First-principles data

formula, case, method, remark, initial-state Ga 1s binding-energy shift (relative to its element's mean in the defect-free film) [eV], initial-state Ga 1s binding-energy shift (relative to the same atom without the defect) [eV]
amorphous InGaZnO4 of low density (5.24 g/cm³), "Ga atom (bonded to 4 O; 2.42 Å from the defect) at interstitial H (charge +1; as a hydroxyl; nearest metals Ga at 2.4 Å, Ga at 2.5 Å, Ga at 2.5 Å, Ga at 2.6 Å and Zn at 2.8 Å)", r²SCAN, "not checked against measurements; a learned potential made the glass; without the cell's charged background, about 0.2 eV higher per unit of positive charge; with the core hole its sign may differ", 0.01, 0.25